[PBE+D3] Pr2Te4O11 (space group No. 15) (remark: 4f levels left out): calculated smallest direct band-gap energy Eg,dir = 3.45 eV
[rVV10] alunite (KAl3(SO4)2(OH)6): calculated smallest direct band-gap energy Eg,dir = 5.78 eV